Computed values

## Mg2CoSn (P63/mmc), +0.5% biaxial strain in the (0001) plane
r2SCAN results
density of states within about 0.2 eV of the Fermi level: 0.573 states/eV per atom
energy relative to the unstrained cell: 0.762 meV/atom
mean in-plane stress, positive in tension: 1.113 GPa

## Lu3O (P6322, No. 182)
r2SCAN results
density of states within about 0.2 eV of the Fermi level: 0.996 states/eV per atom
shear modulus (Hill average): 48.14 GPa
Young's modulus (Hill average): 119.7 GPa
elastic constant C11: 140.6 GPa
elastic constant C12: 55.28 GPa
elastic constant C13: 40.39 GPa

## BaTlO3 (Pm-3m, No. 221)
LDA results
density of states within about 0.2 eV of the Fermi level: 0.493 states/eV per atom

## CaEuMg4Cu4 (P-1, No. 2)
HSE06 results
density of states within about 0.2 eV of the Fermi level: 0.414 states/eV per atom
spin polarisation near the Fermi level: 3.69 %
largest spin moment on one atom: 6.984 μB

## Pd4NiAuSn2 (Pmmm), on the lattice of Pd4NiCuSn2
PBEsol results
density of states within about 0.2 eV of the Fermi level: 0.387 states/eV per atom

## Zr2Nb3Te4 (Cm, No. 8)
HSE06 results
density of states within about 0.2 eV of the Fermi level: 0.363 states/eV per atom

## In4C3 (R-3m, No. 166), +4.5% strain along [11-20], no Poisson relaxation
PBEsol results
density of states within about 0.2 eV of the Fermi level: 0.063 states/eV per atom
energy relative to the unstrained cell: 18.84 meV/atom
uniaxial stress, positive in tension: 7.762 GPa

## PuRh3 (Pm-3m, No. 221), (111) in-plane biaxial strain of +3.6%, no out-of-plane cell relaxation
PBEsol results
density of states within about 0.2 eV of the Fermi level: 4.675 states/eV per atom
mean Fermi velocity: 0.894 10⁵ m/s
energy relative to the unstrained cell: 58.58 meV/atom
mean in-plane stress, positive in tension: 15.17 GPa

## VAu (P4/mmm), +1.5% uniaxial strain along [001]
PBEsol results
density of states within about 0.2 eV of the Fermi level: 1.191 states/eV per atom
mean Fermi velocity: 3.528 10⁵ m/s
energy relative to the unstrained cell: 1.122 meV/atom
uniaxial stress, positive in tension: 2.108 GPa

## Mn2CoPt2Pd3 (Amm2, No. 38), using the Mn2CoPt2Ni3 cell parameters
r2SCAN results
density of states within about 0.2 eV of the Fermi level: 0.466 states/eV per atom
spin polarisation near the Fermi level: -12.29 %
largest spin moment on one atom: 3.831 μB

## B2 RhAl, +1.5% biaxial strain parallel to (001)
mBEEF results
density of states within about 0.2 eV of the Fermi level: 0.308 states/eV per atom
mean Fermi velocity: 5.038 10⁵ m/s
energy relative to the unstrained cell: 6.605 meV/atom
mean in-plane stress, positive in tension: 5.988 GPa

## TlAs2 (P6/mmm, No. 191)
TPSS results
density of states within about 0.2 eV of the Fermi level: 0.447 states/eV per atom
mean Fermi velocity: 9.949 10⁵ m/s

## Rh5Al3 (Cmmm, No. 65)
r2SCAN results
density of states within about 0.2 eV of the Fermi level: 0.526 states/eV per atom

## Pt6CdAl (P4/mmm, No. 123), using the Pt6InAl cell parameters
r²SCAN-L results
density of states within about 0.2 eV of the Fermi level: 0.857 states/eV per atom

## TaPd5Zn4 (P4/mmm, No. 123)
r2SCAN results
density of states within about 0.2 eV of the Fermi level: 0.318 states/eV per atom
shear modulus (Hill average): 66.91 GPa
Young's modulus (Hill average): 177.6 GPa
elastic constant C11: 281.8 GPa
elastic constant C12: 93.82 GPa
elastic constant C13: 146.9 GPa

## Ti2Te3 (R-3), +3% biaxial strain in the (10-10) plane
HSE06 results
density of states within about 0.2 eV of the Fermi level: 0.479 states/eV per atom
energy relative to the unstrained cell: 14.82 meV/atom
mean in-plane stress, positive in tension: 3.055 GPa